Simulation summary

r2SCAN predicts that the (11-20) surface of Zr6CoAs2 [P-62m] (ending in Zr over 2 Zr and, on the other side, ending in 2 Zr over CoAs2) has a mean surface energy γ of 1.65 J/m² and an average of the principal surface stresses (mean of both faces, tension positive) of 1.6 N/m.
r2SCAN gives the (1 1 1) surface plane of Sr-Ca-Zn-In compound SrCaZnIn [#216] (Zn termination above Sr and, on the other side, Ca termination above In) a mean surface energy γ of 0.65 J/m² and an average of the principal surface stresses (mean of both faces, tension positive) of 0.3 N/m.
r2SCAN predicts that a (10-10)-oriented ordered Mg0.5Hg0.5S surface [#156] (a half layer of MgS termination above HgS) has a mean surface energy γ of 0.49 J/m², an energy of occupied surface states above the valence band maximum of 0.15 eV and an average of the principal surface stresses (mean of both faces, tension positive) of -0.2 N/m.
r2SCAN predicts that the (0 0 1) surface plane of La2Rh3IrGe4 (lanthanum rhodium iridium germanide) [#115] (a half layer of La termination above Ge) has a mean surface energy γ of 1.24 J/m² and an average of the principal surface stresses (mean of both faces, tension positive) of 0.8 N/m.
r2SCAN predicts that the (0001) surface of Hf2AlN [R-3m] (ending in Al over Hf and, on the other side, ending in Hf over N) has a mean surface energy γ of 2.02 J/m² and an average of the principal surface stresses (mean of both faces, tension positive) of 1.8 N/m.
r2SCAN gives the (101) surface of BaZnGa2Si [Imm2] (ending in half a plane of Ba over Zn and, on the other side, ending in half a plane of Ba over Ga) a mean surface energy γ of 0.83 J/m² and an average of the principal surface stresses (mean of both faces, tension positive) of 1.4 N/m.
r2SCAN gives a (1 1 -1)-oriented CuGaTeS surface [#9] (Cu termination above S and, on the other side, Te termination above Ga) a mean surface energy γ of 0.42 J/m² and an average of the principal surface stresses (mean of both faces, tension positive) of 0.0 N/m.
r2SCAN gives the (0001) surface plane of MnNiP (manganese nickel phosphide) [#189] (Ni3P2 termination above Mn3P and, on the other side, Mn3P termination above Ni3P2) a mean surface energy γ of 1.69 J/m² and an average of the principal surface stresses (mean of both faces, tension positive) of 0.8 N/m.
r2SCAN predicts that the (10-11) surface plane of Co-Ni compound Co5Ni [#189] (Co termination above Co, Co and Ni and, on the other side, Co termination above Co and Ni) has a mean surface energy γ of 2.73 J/m² and an average of the principal surface stresses (mean of both faces, tension positive) of 1.5 N/m.
r2SCAN gives the (0 0 1) surface plane of Ti3Ta3Si4 (titanium tantalum silicide) [#38] (a half layer of Si termination above Ti2Si2 and, on the other side, a half layer of Si termination above Ti) a mean surface energy γ of 2.69 J/m² and an average of the principal surface stresses (mean of both faces, tension positive) of 2.7 N/m.
r2SCAN gives the (0 0 1) surface plane of Sr-Mg-Au-Al compound Sr2MgAu4Al3 [#115] (Al termination above 2 Au and, on the other side, Sr termination above Au) a mean surface energy γ of 1.02 J/m² and an average of the principal surface stresses (mean of both faces, tension positive) of 0.5 N/m.
r2SCAN gives the (0 0 1) surface plane of LaPd2Ge2 (lanthanum palladium germanide) [#139] (La termination above Ge and, on the other side, Ge termination above 2 Pd) a mean surface energy γ of 1.27 J/m² and an average of the principal surface stresses (mean of both faces, tension positive) of 0.3 N/m.
r2SCAN+rVV10 predicts that a (01-120)-oriented CdIn4As4S surface [#160] (CdIn4As4S termination above CdIn4As4S) has a mean surface energy γ of 0.67 J/m² and an average of the principal surface stresses (mean of both faces, tension positive) of 0.5 N/m.
r2SCAN predicts that the (0 0 1) surface plane of Fe-Rh-Pt compound Fe2RhPt [#123] (2 Fe termination above RhPt and, on the other side, RhPt termination above 2 Fe) has a mean surface energy γ of 2.63 J/m² and an average of the principal surface stresses (mean of both faces, tension positive) of 2.4 N/m.
r2SCAN+U gives a (1 1 0)-oriented alpha-MnF4 surface (a half layer of F termination above a half layer of F, F and F and, on the other side, 2 F termination above a half layer of F, a half layer of F and 2 Mn) a mean surface energy γ of 0.38 J/m², an energy of occupied surface states above the valence band maximum of 0.92 eV and an average of the principal surface stresses (mean of both faces, tension positive) of 0.2 N/m.
r2SCAN gives the (0001) surface plane of Dy-Ir-In compound DyIrIn [#189] (Dy3Ir termination above Ir2In3 and, on the other side, Ir2In3 termination above Dy3Ir) a mean surface energy γ of 1.41 J/m² and an average of the principal surface stresses (mean of both faces, tension positive) of 0.7 N/m.
r2SCAN+rVV10 predicts that the (110) surface of Tb16B4Br23 [C2/m] (ending in 4 Br (out of 9 Br) over 5 Tb and, on the other side, ending in 5 Br (out of 9 Br) over 5 Tb) has a mean surface energy γ of 0.41 J/m² and an average of the principal surface stresses (mean of both faces, tension positive) of 0.1 N/m.
r2SCAN gives a (1 0 0)-oriented ordered Sn0.75Ge0.25 surface [#115] (2 Sn termination above SnGe and, on the other side, SnGe termination above 2 Sn) a mean surface energy γ of 0.79 J/m² and an average of the principal surface stresses (mean of both faces, tension positive) of 0.0 N/m.
r2SCAN gives the (001) surface of Ta6MoPt [I4/mmm] (ending in MoPt over 2 Ta and, on the other side, ending in 2 Ta over 2 Ta and 2 Ta) a mean surface energy γ of 3.05 J/m² and an average of the principal surface stresses (mean of both faces, tension positive) of 0.9 N/m.
r2SCAN predicts that a (1 0 1)-oriented Sr4Cu2Fe3O8Se2 surface [#139] (Fe2O2 termination above 2 O, Fe2O2 and 2 O and, on the other side, 2 Se termination above 2 Cu) has a mean surface energy γ of 0.89 J/m² and an average of the principal surface stresses (mean of both faces, tension positive) of 1.5 N/m.
r2SCAN+rVV10 gives the (0 2 1) surface plane of CuTiSn2S5 (copper titanium tin sulfide) [#36] (Sn termination above S and, on the other side, S termination above S, Sn and S) a mean surface energy γ of 0.38 J/m² and an average of the principal surface stresses (mean of both faces, tension positive) of 0.3 N/m.
r2SCAN gives the (100) surface of Sc4Mg3Ga [P4/mmm] (ending in 4 Sc over Mg3Ga and, on the other side, ending in Mg3Ga over 4 Sc) a mean surface energy γ of 1.23 J/m² and an average of the principal surface stresses (mean of both faces, tension positive) of 1.4 N/m.
r2SCAN predicts that the (101) surface of Hf2GaSb3 [P-4m2] (ending in Sb over Ga and, on the other side, ending in Sb over Sb and 2 Hf) has a mean surface energy γ of 1.13 J/m² and an average of the principal surface stresses (mean of both faces, tension positive) of 1.4 N/m.
r2SCAN gives the (0 0 1) surface plane of CaPtP (calcium platinum phosphide) [#26] (a half layer of Ca termination above Ca and P and, on the other side, a half layer of Ca termination above Pt) a mean surface energy γ of 1.40 J/m² and an average of the principal surface stresses (mean of both faces, tension positive) of 0.7 N/m.
r2SCAN predicts that a (0 1 0)-oriented YAsP4 surface [#11] (P termination above P and P and, on the other side, YAs termination above P) has a mean surface energy γ of 0.91 J/m², an energy of occupied surface states above the valence band maximum of 0.33 eV and an average of the principal surface stresses (mean of both faces, tension positive) of 1.0 N/m.
r2SCAN gives the (1 1 2) surface plane of Ba-In-Ga compound Ba5InGa2 [#140] (2 Ba termination above Ba and, on the other side, Ba termination above 2 Ba) a mean surface energy γ of 0.41 J/m² and an average of the principal surface stresses (mean of both faces, tension positive) of 0.5 N/m.
r2SCAN predicts that the (111) surface of Co2MnAl [Fm-3m] (ending in half a plane of Co over Al and, on the other side, ending in half a plane of Co over Mn) has a mean surface energy γ of 2.65 J/m² and an average of the principal surface stresses (mean of both faces, tension positive) of 0.3 N/m.
r2SCAN+rVV10 predicts that a (0 0 1)-oriented ordered CdSn0.5Ge0.5As2 surface [#82] (a half layer of As termination above CdGe and, on the other side, a half layer of As termination above CdSn) has a mean surface energy γ of 0.79 J/m² and an average of the principal surface stresses (mean of both faces, tension positive) of 1.0 N/m.
r2SCAN gives the (1 0 1) surface plane of Sc-Mg-Ti compound Sc2MgTi [#123] (Sc termination above Mg and, on the other side, Ti termination above Sc) a mean surface energy γ of 1.37 J/m² and an average of the principal surface stresses (mean of both faces, tension positive) of 0.9 N/m.
r2SCAN gives the (0 1 1) surface plane of Mo3Cr2MnB4 (molybdenum chromium manganese boride) [#38] (Cr termination above B, Mo and Mn and, on the other side, B termination above Mo, Mo, B and Cr) a mean surface energy γ of 3.25 J/m² and an average of the principal surface stresses (mean of both faces, tension positive) of 3.2 N/m.
r2SCAN gives the (1 0 1) surface plane of Ca-Pd-Au compound Ca5Pd2Au [#140] (Ca termination above Ca and Pd and, on the other side, Ca termination above Pd) a mean surface energy γ of 0.70 J/m² and an average of the principal surface stresses (mean of both faces, tension positive) of 0.8 N/m.
r2SCAN+rVV10 predicts that the (111) surface of Ag3NbSe2S2 [Cmm2] (ending in AgSe (out of Ag2Se) over AgNbSeS and, on the other side, ending in Ag (out of Ag2Se) over S) has a mean surface energy γ of 0.53 J/m², an onset of empty surface states below the bulk CB edge of 0.22 eV and an average of the principal surface stresses (mean of both faces, tension positive) of 0.2 N/m.